Simulation summary

Task: estimate the r2SCAN+rVV10 result for a 4-layer stack of H-MoTe2 in AbA CaC AcA CbC stacking (sites lettered from the bottom, anions in capitals).
Answer: a (fixed at the monolayer value) 3.536 Å

Task: estimate the LAK with a full core hole on r2SCAN geometries result for an O atom (of a hydroxyl; neighbours Ga at 1.88 Å (which has 4 O), In at 2.17 Å (5 O); H at 0.977 Å; 0.98 Å from the defect) at interstitial H (charge +1; as a hydroxyl; nearest metals Ga at 2.3 Å, Zn at 2.5 Å, In at 2.6 Å, Ga at 2.8 Å and Zn at 3.4 Å) in InGaZnO4 (amorphous, low density, 5.24 g/cm³) (1 eV broadening, energy scale calibrated to ZnO's measured peak) (remark: such values missed their lab check; a learned potential made the glass; includes a lasting rearrangement of the glass).
Answer: O K-edge absorption onset at a cross section of 0.25 Mb 533.69 eV, center of gravity of the O K-edge absorption from 528 to 548 eV 539.28 eV, photon energy of the 1st of 2 absorption maxima at the oxygen K edge 536.2 eV and hν at the 2nd of 2 O K-edge absorption maxima 538.8 eV